DFT results

Crystal, Space group, Case, experiment, Method, Remark, Result
Hf2NbGa, P4/mmm, "(110) surface, 7.3 Å film", -, PBEsol, -, "near-Fermi-level density of states (DOS, window half-width ≈ 0.2 eV) 1.051 states/eV per atom"
ordered TiGe0.5Si1.5, Pmm2, "(110)-oriented surface, 9.0 Å film", -, PBEsol, doubtful, "near-Fermi-level density of states (DOS, window half-width ≈ 0.2 eV) 0.642 states/eV per atom"
Ti3MoN2, C2/m, "(110)-oriented surface, 11.3 Å film", -, PBEsol, -, "near-Fermi-level density of states (DOS, window half-width ≈ 0.2 eV) 0.769 states/eV per atom"
AuCu2Sn4, R-3m, -, -, PBEsol, without LO-TO splitting, maximum zone-center phonon frequency (no LO-TO splitting) 177 1/cm
Ca2ScMoO6, C2/m, -, -, LDA, doubtful: it includes the strain energy of another functional's geometry, E_form -3.2 eV/atom
MgHf2In3, Cmmm, "(100)-oriented surface, 6.2 Å film", -, HSE06, -, calculated Eg 0.0 eV
Rb2ZrBr6, I4/m, "neutral Ar_{i}, 36-atom cell, from the pure elements", -, r2SCAN, -, ΔEf 0.9 eV
MoTlOI4, P1, "neutral I vacancy (site 2 of 2), 28-atom cell", -, N12, "not the ground state; doubtful: the moment doesn't fit the electron count, so bands are partly filled on this k-mesh", total spin magnetic moment of the cell 4.5 Bohr magnetons; maximum local spin moment 1.147 Bohr magnetons
Mg3N2, R-3c, -, Mg3N2 (Ia-3): formation enthalpy = -461.1 kJ/mol (298 K), r2SCAN+D3(BJ), -, E_form -0.9 eV/atom
AgBO2, C2/c, "(001)-oriented surface, 5.7 Å film", -, MACE-MPA-0 (machine-learned potential), -, γ_surf 0.5 J/m²
Rb3PtH5, P4/mbm, "Au_{Pt}, 1 in 4", -, r2SCAN, -, energy of substitution 2.4 eV
BaCu2SnS4, P3_121, "Br_{S} (site 1 of 2), 1 in 12", -, r2SCAN, -, energy of substitution 0.4 eV
LiAuS2, C2/m, "P_{S}, 12.5% P", -, PBEsol, -, "a-axis lattice constant 7.751 angstrom; unit-cell parameter b 3.580 angstrom; unit-cell parameter c 6.304 angstrom; ⟨dNN⟩ (dopant site, 5-fold coordination) 2.595 angstrom; volume change per atom -0.075 %"
Co4AsP3S4, Cm, -, -, r2SCAN, doubtful: the gap is so narrow that the bands may be inverted, direction-averaged hole mass mh (harmonic mean) 0.393 mₑ
Co8Pt3, C2/m, "(100)-oriented surface, 11.7 Å film", -, r2SCAN, -, average distance from each atom to its closest neighbor 2.482 angstrom; film thickness t from the outermost nuclear positions 11.21 angstrom; shortest nearest-neighbor distance 2.352 angstrom
WTi2SiC4, P3m1, "(11-20)-oriented surface, 6.5 Å film", -, SOGGA, doubtful: it includes the strain energy of another functional's geometry, γ_surf 2.1 J/m²
MgLaSn, I4/mmm, "neutral V_{Sn}, 30-atom cell, from the pure elements", -, SevenNet-l3i5 (machine-learned potential), -, ΔEf 2.0 eV
Ga2Al2P3Sb, Amm2, "neutral Ga vacancy (next to 2 P and 2 Sb), 32-atom cell", -, HSE06, -, calculated ε(lowest unoccupied) − ε(highest occupied) 0.000 eV
ordered Cd0.6Zn0.4S0.6Te0.4, Cm, "(010)-oriented surface, 6.3 Å film", -, HSE06, -, average distance from each atom to its closest neighbor 2.446 angstrom; film thickness t from the outermost nuclear positions 4.955 angstrom; shortest nearest-neighbor distance 2.265 angstrom
ScAu2Si, Cmcm, -, -, r2SCAN, -, "near-Fermi-level density of states (DOS, window half-width ≈ 0.2 eV) 0.362 states/eV per atom"
Cs4RhO4, I4/m, "N substituting for O, 1 in 16", -, PBEsol, not the ground state, energy of substitution 3.5 eV
Ag6InSb, P-6m2, "Cd_{Ag} (site 1 of 2), 1 in 18", -, SOGGA, doubtful, energy of substitution 0.1 eV
SnBiSe3, P2_1/m, "(010)-oriented surface, 8.1 Å film", -, r2SCAN, -, E_vac − E_VBM 5.2 eV
ordered Mg0.5Zn0.5S0.5Se0.5, P6_3mc, -, -, SCAN, -, calculated maximum bandgap in the neighbourhood of the Fermi energy 2.501 eV; calculated ε(lowest unoccupied) − ε(highest occupied) 2.501 eV